Calculated properties

According to r2SCAN with HSE06 band edges, a film of ScB₂ on AlGaN₂(0001̄) (remark: this method failed its lab check) has an electron Schottky barrier of -0.03 eV and a hole Schottky barrier of 4.21 eV.